compound	space group	method	remark	result	experiment
tetragonal CsAgSiCl6	P-421m	r2SCAN+rVV10	-	ΔHf -1.5 eV per atom	-
trigonal NaClO4	P3121	DFT (PBE)	-	ΔHf -0.5 eV per atom	NaClO4 (Cmcm): formation enthalpy -383.3 kJ/mol (298 K)
LiTiBO4	I-4	DFT (r2SCAN)	-	V/N 11 Å^3/atom	-
PrDyRh2	Fm-3m	DFT (PBE)	4f moments left out	magnetic moment 0.0 μ_B/atom	-
tetragonal HfGeSe	P4/nmm	DFT (r2SCAN)	-	incompressibility 117 GPa	-
monoclinic CaMnF5	C2/c	a study of an altermagnet's splitting in HSE06 (with r2SCAN+U+rVV10's k-mesh correction)	-	average altermagnetic spin splitting (HSE06) 0.005 eV	-
cubic Cs2RbBiF6	Fm-3m	DFT (r2SCAN)	-	density 4.74 g/cm³; energy relative to competing phases 19 meV atom⁻¹; cohesive energy per atom 3.79 eV per atom	-
NaCu3Ru4O12	Im-3	DFT (r2SCAN)	-	magnetic moment 0.3 μ_B/atom	-
trigonal ZrCu2As2	P-3m1	DFT (r2SCAN)	-	magnetic moment 0.0 μ_B/atom	-
cubic ZrV2Sn	Fm-3m	DFT (r2SCAN)	-	density 7.15 g/cm³; energy relative to competing phases -49 meV atom⁻¹; cohesive energy per atom 4.94 eV per atom	-
rhombohedral NaLaS2	R3m	DD-r2SCANH with spin-orbit coupling	-	offset of the lowest direct gap above the band gap computed with DD-r²SCANH 0.28 eV	-
orthorhombic ScVNi2H6	Amm2	DFT (r2SCAN)	-	V/N 7 Å^3/atom	-
orthorhombic SeO2	Cmce	r2SCAN+rVV10	-	ΔHf -0.7 eV per atom	SeO2 (P42/mbc): formation enthalpy -225.67 kJ/mol (298 K)
rhombohedral Ti2MoCo9	R3m	DFT (r2SCAN)	-	density 8.68 g/cm³; energy relative to competing phases 91 meV atom⁻¹; cohesive energy per atom 4.84 eV per atom; total DOS at the Fermi energy 0.73 per eV per atom	-
Na2CaMgF6	R3	r2SCAN0	-	V/N 13 Å^3/atom	-
NbOs	Pm-3m	DFT (PBE)	-	magnetic moment 0.0 μ_B/atom	-